formula & symmetry & system & method & remark & result & measured \\
\hline
BaSnSb2 & I4/mcm & (211) surface & r2SCAN+rVV10 & - & E_vac − E_F 3.6 eV & - \\
V₇YO₁₉ & No. 186 & - & DFT (r2SCAN) & - & crystallographic density D_x 2.28 g/cc; formation energy ΔE_cp relative to the most competing phases 49 meV atom⁻¹; energy of cohesion 5.97 eV atom⁻¹ & - \\
RhNaCs₂Cl₄ & No. 123 & - & HSEsol & - & enthalpy of formation -1.5 eV atom⁻¹ & - \\
YSb₃O₆ & No. 148 & - & hybrid DFT (HSE06) & - & total magnetic moment per atom 0.0 Bohr magnetons per atom & - \\
WBeN₂ & No. 186 & - & DFT (r2SCAN) & - & crystallographic density D_x 10.35 g/cc; energy of cohesion 6.25 eV atom⁻¹ & - \\
HgCd6Te7 & R3 & - & r2SCAN+rVV10 & - & crystallographic density D_x 6.06 g/cc; formation energy ΔE_cp relative to the most competing phases 2 meV atom⁻¹; energy of cohesion 2.34 eV atom⁻¹ & - \\
MnNb₁₅C₁₆ & No. 229 & dilute Mn impurity & DFT (PBEsol) & - & dopant solution energy 1.38 eV; enthalpy of solution of the dopant at saturation 1.58 eV; change in supercell volume induced by a single dopant atom -3.7 Å^3; dopant–vacancy binding energy 0.44 eV & - \\
Er₂O₂CN₂ & No. 164 & - & G₀W₀@r2SCAN & 4f levels left out & calculated difference between the direct and fundamental G0W0 band gaps without excitonic effects 0.02 eV & - \\
Cd5Zn(OH)S5Cl & P21/m & - & HSE06+D3 & - & enthalpy of formation -0.9 eV atom⁻¹ & - \\
Bi₃SbSe₆ & No. 26 & - & r2SCAN+rVV10 & - & bulk modulus B_0 29 GPa & - \\
(010) Mg₇CuCa₂₄O₃₂ surface & No. 69 & - & DFT (r2SCAN) & - & surface formation energy 0.8 J/m2 & - \\
mullite-type Al₄Bi₂O₉ & - & - & hybrid DFT (HSE06) & - & calculated min. direct gap 4.19 eV; crystallographic density D_x 6.21 g/cc; formation energy ΔE_cp relative to the most competing phases -27 meV atom⁻¹ & density = 6220 kg/m³ \\